DFT results

With hybrid DFT (HSE06), we obtain for Sc2LaBiO6 (Cc) (remark: doubtful: it includes the strain energy of another functional's geometry) an energy of mixing ΔE_mix (reference states: ScBiO3 and ScLaO3, both in space group Cc) of 10.96 meV per atom.